Simulation summary

crystal; case; functional; remark; quadrupole coupling C_Q of ⁶⁷Zn [MHz]; field-gradient asymmetry η
low-density non-crystalline InGaZnO4 (mass density 4.75 g/cm³); "Zn atom (bonded to 4 O; 2.66 Å from the defect) at interstitial H (charge -1; as H on metal; nearest metals Zn at 1.6 Å, In at 2.5 Å, Zn at 2.7 Å, Zn at 3.0 Å and In at 3.1 Å)"; DFT (r2SCAN); "such values missed their lab check; a learned potential made the glass; usually not the lowest form at this charge; includes a lasting rearrangement of the glass"; -19.3; 0.73